First-principles data

According to transition-state theory on rev-vdW-DF2//r2SCAN+rVV10 (no better than guessing on published processes), the initial uptake of MoOF4 with no inhibitor on bare Mo(110) versus β-Si3N4(0001) with 6.0 OH and 6.0 NH per nm² (precursor supplied at 10 Pa) (remark: this method missed its lab check on sticking probabilities; first steps on ideal surfaces, not a film's selectivity; the slab has a lower form; this approach missed its lab check on selectivity; uptake on Mo(110) may be too high; uptake on hydroxylated Si3N4 is rough) has a lg of the uptake rate on Mo(110) relative to that on hydroxylated Si3N4, at 250 °C of 6.5, a lg of the uptake rate on Mo(110) relative to that on hydroxylated Si3N4, at 400 °C of 5.9 and a lg of the uptake rate on Mo(110) relative to that on hydroxylated Si3N4, at 550 °C of 5.4.